Calculated properties

Calculations on Cu2 Hg2 S5 Sc2 Te1 in #1 with PET-OMAD-S (machine-learned potential) (remark: without LO-TO splitting) yield an ω<sub>max</sub>(Γ) of 357 cm⁻¹.

Calculations on Cs2PdBr3Cl in Amm2 with AM05 (remark: without LO-TO splitting) yield an ω<sub>max</sub>(Γ) of 298 cm⁻¹.

With r2SCAN+D3(BJ), we obtain for As2 Ba1 Ge1 O8 in #12 (remark: without LO-TO splitting) an ω<sub>max</sub>(Γ) of 937 cm⁻¹.

Calculations on Al4 Si1 Sn1 Te2 in #82 with r²SCAN (remark: without LO-TO splitting) yield an ω<sub>max</sub>(Γ) of 431 cm⁻¹.

Calculations on In3Ga5Se5S3 in P3m1 (-0.75% biaxial strain in the (0001) plane) with r2SCAN+D3(BJ) (remark: without LO-TO splitting) yield an ω<sub>max</sub>(Γ) of 325 cm⁻¹.

Calculations on L12 Pt<sub>3</sub>Ag in #221 (under biaxial strain of +2.4% in the (001) plane) with EAM (force field) (remark: without LO-TO splitting) yield an ω<sub>max</sub>(Γ) of 184 cm⁻¹.

With PET-OMAD-S (machine-learned potential), we obtain for Ag2 Cd2 Cs2 Se1 Te3 in #5 (remark: without LO-TO splitting) an ω<sub>max</sub>(Γ) of 159 cm⁻¹.

With HSE12, we obtain for Ba1 In2 Sr1 Zn2 in #164 (remark: without LO-TO splitting) an ω<sub>max</sub>(Γ) of 149 cm⁻¹.